Compound & Space group & System & Theory & Remark & Result & measured \\
\hline
Ge2AsTe4(001) surface & C2/m & terminated by Ge over Te and, on the other side, terminated by Te over As & r2SCAN+rVV10 & - & average surface energy 0.33 J/m2; average isotropic surface stress (positive = tensile) 0.5 N/m & - \\
CrAg2O2(10-10) surface & P-3m1 & terminated by AgO over Cr & r2SCAN & - & surface energy 1.18 J/m2 & - \\
Sr2SnS4 & Ama2 & Sr vacancy, site 4b at 0.25 0.19 0.46 & r2SCAN+rVV10 with HSE06 band edges & further charges may be stable & (+4/+2) transition level above the valence band 0.10 eV; (+4/+2) transition level below the conduction band 3.51 eV; (+2/0) transition level above the valence band 0.58 eV; (+2/0) transition level below the conduction band 3.03 eV; (0/−2) transition level above the valence band 1.20 eV; (0/−2) transition level below the conduction band 2.41 eV & - \\
SrSnSi3O9 & P-6c2 & La on Sr's site, in the growth that favours it most & r2SCAN with HSE06 band edges & further charges may be stable & energy of formation for net charge +1 with the electron chemical potential at the VBM -2.83 eV; energy of formation for net charge -1 with the electron chemical potential at the VBM 6.89 eV & - \\
cubic yttrium oxide & Ia-3 & vacant yttrium site paired with a fluorine-on-oxygen substitution & HSE06 & - & binding energy of the complex ((F_O-Va_Y)^{-2} formed from F_O^{+1} + Va_Y^{-3}, > 0 is attractive) 1.49 eV & - \\
chondrodite Mg5Si2O8F2(10-2) surface & - & terminated by Mg over F and O & r2SCAN & - & surface energy 1.29 J/m2 & - \\
Fe2Bi5O12(100) surface & C2/m & terminated by Bi over Bi and 2 O & r2SCAN & - & sphere-integrated magnetic moment of the topmost iron atoms 3.35 Bohr magnetons & - \\
ScCuSb2S5 & Cmc2_1 & antisite copper on the scandium sublattice & r2SCAN+rVV10 with HSE06 band edges & further charges may be stable & no. of unpaired electrons for defect charge 0 0.00; no. of unpaired electrons for defect charge -1 1; no. of unpaired electrons for defect charge -2 0.00 & - \\
MoYB4 & Pbam & silicon-on-boron substitution, Wyck. 4h, x/a = 0.21, y/b = 0.81, z/c = 0.5, allowed chemical potentials that minimize the defect's E_f & r2SCAN with HSE06 band edges & - & energy of defect formation with the Fermi level at the gap centre 0.86 eV & - \\
ZnMg2Te3 & Cc & small electron polaron & r2SCAN+rVV10 & no self-trapped carrier was found & trapping energy 0.00 eV & - \\
ZnCdSe2 & P3m1 & antisite selenium on the cadmium sublattice & r2SCAN+rVV10 with HSE06 band edges & further charges may be stable & photoluminescence linewidth at room temperature for recombination of a conduction-band electron with the defect in charge state +1 0.38 eV & - \\
Li2B6O9F2 & Cc & antisite oxygen on the fluorine sublattice, position 4a, x/a = 0.27, y/b = 0.36, z/c = 0.15 & r2SCAN with HSE06 band edges & further charges may be stable & (0/−1) acceptor level above the valence band 2.46 eV; (0/−1) acceptor level below the conduction band 5.65 eV & - \\
monoclinic AlGaO3 & - & vacant oxygen site, 4i site at (0.5, 0, 0.24) & r2SCAN with HSE06 band edges & further charges may be stable & ZPL energy for electron capture by the +2 charge state 3.12 eV; reorganisation energy λ for electron capture by a centre of charge +2 2.77 eV; average phonon energy for electron capture in charge state +2 20 meV; lower bound on the Huang–Rhys factor S for electron capture in charge state +2 141.2; classical barrier for electron capture by multiphonon emission at a center of charge +2 0.01 eV & - \\
β-silicon nitride & P6_3/m & antisite silicon on the nitrogen sublattice paired with an aluminum-on-silicon substitution & HSE06 & Al_Si–Si_N(+4) may not be converged & M_tot (q = +4) 0 Bohr magnetons & - \\
C (carbon) & P6_3/mmc & (0001) surface, terminated by C over C and C & r2SCAN+rVV10 & - & surface energy 0.18 J/m2 & C (graphite, P63/mmc): surface energy 0.11 J/m² ((0001) face, basal plane, approximate) \\
MnVO4 & Imma & (112) surface, ending in half a plane of O over half a plane of Mn, half a plane of O and O, from the bulk band edges & r2SCAN+U & - & valence band maximum below the vacuum level 6.99 eV & - \\
Cd2ICl3 & C2/m & - & HSE06 & - & calculated single-layer band gap 3.90 eV & - \\
(LuxGd1−x)2O3 (x = 0.125) & Ia-3 & chemically disordered alloy & r2SCAN & - & volume 15.5 A^3/atom & - \\
UCrSe4 & P2/m & - & r2SCAN+rVV10 & - & electron affinity EEA of the free-standing monolayer 5.44 eV; net magnetisation M of the isolated layer 4 μB per formula unit; geometric thickness of one layer (without vdW radii) 3.14 Å; strain ε of the layer when freed from the bulk 0.0 %; basal spacing of the crystal 6.14 Å; minimum interatomic separation between neighbouring layers 3.75 Å & - \\
Lu2WO6 & P2/c & Cl on O's site, site 4g at 0.35 0.03 0.07 & HSE06 & - & (+1/0) donor level above the valence band 3.78 eV; (+1/0) donor level below the conduction band 0.94 eV & - \\
SbS2 & C2/m & (110) surface, ending in Sb over SbS & r2SCAN+rVV10 & - & direction-averaged surface stress (tensile positive) 0.2 N/m & - \\
HfSn2 & P6222 & (10-10) surface, ending in 2 Sn over Sn & r2SCAN & - & electron work function 4.24 eV & - \\
K2Co(HPO3)2·2H2O(001) surface & C2/m & terminated by H over O, from the bulk band edges & HSE06 & - & electron affinity χ 0.99 eV & - \\
BeHg2Te3 & Cmc2_1 & interstitial hydrogen & DD-RSH-CAM & - & (+1/−1) transition level above the valence band 0.83 eV; (+1/−1) transition level below the conduction band 0.61 eV & - \\
InDyO3 & Ia-3 & random alloy & r2SCAN & - & average In–O nearest-neighbor distance 2.21 Å; average Dy–O nearest-neighbor distance 2.27 Å & - \\
HfZrO4 (HZO) & Cmmm & titanium-on-zirconium substitution & HSE06 & further charges may be stable & luminescence band width at room temperature for capture of a hole by the defect with charge -1 0.75 eV & - \\
pyrochlore lanthanum hafnate & Fd-3m & vacant oxygen site, Wyckoff site 48f, x = 0.42, y = 0.12, z = 0.12, optimal growth conditions for forming this defect & r2SCAN with HSE06 band edges & further charges may be stable & energy of defect formation with the Fermi level at the gap centre -1.19 eV & - \\
quartz (silica) & P3_221 & sulfur-on-oxygen substitution paired with a nitrogen-on-oxygen substitution & r2SCAN & the host may rearrange around N_O–S_O(+3); N_O–S_O(+3) may not be converged; S_O(+2) may not be converged; the host may rearrange around S_O(+2) & binding energy of the complex ((N_O-S_O)^{+3} formed from N_O^{+1} + S_O^{+2}, > 0 is attractive) 1.72 eV & - \\
NiAs-type titanium monoantimonide(0001) surface & - & terminated by half a plane of Sb over Ti & r2SCAN & - & surface energy 1.58 J/m2 & - \\
Ba2GeP2 & P2_1/c & oxygen-on-phosphorus substitution, atomic position 4e: 0.24, 0.6, 0.66 & HSE06 & - & (+1/−1) transition level above the valence band 0.58 eV; (+1/−1) transition level below the conduction band 0.36 eV & - \\
wurtzite gallium arsenide & P6_3mc & nitrogen-on-arsenic substitution, optimal growth conditions for forming the defect & r2SCAN with HSE06 band edges & - & energy of defect formation with the Fermi level at the gap centre 1.65 eV & - \\
Pd3Nb2Se8 & Pbam & tungsten-on-niobium substitution & r2SCAN with HSE06 band edges & further charges may be stable & no. of unpaired electrons for defect charge +1 0.00; no. of unpaired electrons for defect charge 0 1 & - \\